{"compound": "SrCa5O6", "space_group": "C2/m", "system": "(001) in-plane biaxial strain of -1.5%", "method": "SevenNet-0 (machine-learned potential)", "energy relative to the unstrained cell [meV/atom]": 4.347, "mean in-plane stress, positive in tension [GPa]": -3.202}
{"compound": "TiPtZn", "space_group": "P4/nmm", "method": "N12", "density of states within about 0.2 eV of the Fermi level [states/eV per atom]": 0.761}